Simulation summary

TASK predicts that a two-dimensional crystal of rhombohedral PbAt₂ (R-3m) (2 ML) has a calculated smallest direct gap of 3.230 eV.
GLLB-SC predicts that tetragonal TlHBr₂ (I4/mcm) has a calculated smallest direct gap of 4.649 eV.
r2SCAN gives a (11-20)-oriented surface of hexagonal YScCSe (P6₃mc) (7.2 Å thick layer) a calculated smallest direct gap of 1.419 eV.
HSE06 gives the (100) surface of BeZn3S4 (I-42m) (10.5 Å film) a calculated smallest direct gap of 2.382 eV.
HSE06 predicts that the (100) surface of RhAsP (P21/c) (10.9 Å film) has a calculated smallest direct gap of 0.403 eV.
HSEsol predicts that a (010)-oriented surface of monoclinic In₂Ga₂As₃Sb (Cm) (10.6 Å thick layer) has a calculated smallest direct gap of 1.182 eV.
MS2 predicts that the (100) surface of Rb2BaSn2Se4 (C2/m) (8.1 Å film) has a calculated smallest direct gap of 1.700 eV.
HSE06 predicts that a (100)-oriented surface of orthorhombic BaCaZnP₂ (Cmc2₁) (8.3 Å thick layer) has a calculated smallest direct gap of 1.470 eV.
HSE06 gives a (010)-oriented surface of orthorhombic RbAg₂Cl₃ (Immm) (8.2 Å thick layer) a calculated smallest direct gap of 3.706 eV.
HISS gives the (010) surface of Ga2AlB2As5 (Cm) (3.7 Å film) a calculated smallest direct gap of 2.442 eV.
HSE06+D3(BJ) gives a two-dimensional crystal of monoclinic Sb₂S₃ (P2₁/m) (3 ML) a calculated smallest direct gap of 1.540 eV and a hole mass (harmonic mean over directions) of 0.206 m_e. When bulk Sb2S3 (Pnma) is measured, the smallest direct gap is 1.72 eV (single crystal, direct, optical absorption).
PBEsol gives a (100)-oriented surface of monoclinic Cs₂Tl₃Cl₅ (C2/m) (20.0 Å thick layer) a calculated smallest direct gap of 2.826 eV.
HSE06 predicts that the (101) surface of scheelite-type LuVO4 (I41/a) (9.0 Å film) has a calculated smallest direct gap of 4.718 eV. Measurements on bulk LuVO4 (I41/amd) find a band gap of 3.8 eV (single crystal).
TASK predicts that a (100)-oriented surface of monoclinic SrTeF₆ (C2/m) (13.4 Å thick layer) has a calculated smallest direct gap of 5.736 eV.
HSE06 gives Pb2CdSeTe2 (C2/m) a calculated smallest direct gap of 1.168 eV.
vdW-DF-C09 predicts that a (100)-oriented surface of perovskite ZnGeO₃ (Pnma) (7.6 Å thick layer) has a calculated smallest direct gap of 1.600 eV.
HSE06 gives a (001) film of MgCd4O5 (about 9 Å thick, with Ca for the outermost Cd) a calculated smallest direct gap of 3.178 eV.
PBEsol predicts that the (100) surface of ScAsS (P4/nmm) (7.3 Å film) has a calculated smallest direct gap of 0.693 eV.
r2SCAN+D3(BJ) predicts that a two-dimensional crystal of rhombohedral Sn₃TeSe₈ (R-3m) (2 ML) has a calculated smallest direct gap of 1.078 eV.
HSE03 gives a (100)-oriented surface of tetragonal Cs₂SCl₄Br₂ (I4/mmm) (11.1 Å thick layer) a calculated smallest direct gap of 2.819 eV.
HISS predicts that a (010)-oriented surface of monoclinic Pb₃SnSe₂Te₂ (Cm) (6.6 Å thick layer) has a calculated smallest direct gap of 1.002 eV.
PBEsol gives CuAsO4 (I41md) (remark: doubtful: the gap is so narrow that the bands may be crossed or inverted) a calculated smallest direct gap of 0.131 eV.
HSE06 gives a (110)-oriented surface of monoclinic Ba₂Ti₃Se₈ (C2/m) (13.2 Å thick layer) a calculated smallest direct gap of 1.676 eV.
HISS gives a (100)-oriented surface of tetragonal K₃VO₄ (I-42m) (8.3 Å thick layer) a calculated smallest direct gap of 4.674 eV.
HSEsol predicts that the (11-20) surface of Cd2Hg2STe3 (R3m) (9.0 Å film) has a calculated smallest direct gap of 1.639 eV.
HISS+SOC gives a (11-20)-oriented surface of trigonal MgCd₂S₂Te (P3m1) (8.5 Å thick layer) a calculated smallest direct gap of 2.582 eV.
PBEsol gives the (110) surface of Sr2GeO4 (P21/m) (7.9 Å film) a calculated smallest direct gap of 2.666 eV.
HISS predicts that a (100)-oriented surface of monoclinic CdHgZnS₃ (P2₁) (6.0 Å thick layer) has a calculated smallest direct gap of 3.225 eV.
HISS+SOC gives a (11-20)-oriented surface of hexagonal SrCuP (P-6m2) (6.1 Å thick layer) a calculated smallest direct gap of 1.073 eV.
HSE06 gives a (110)-oriented surface of chalcopyrite CdSiP₂ (10.0 Å thick layer) a calculated smallest direct gap of 1.755 eV. In the lab, bulk CdSiP2 (I-42d) shows a smallest direct gap of 2.65 eV (298 K).
HSE06 predicts that MgPb3SnS5 (R3m) has a calculated smallest direct gap of 0.781 eV.
HSE06 gives scheelite LuNbO₄ a calculated smallest direct gap of 5.576 eV.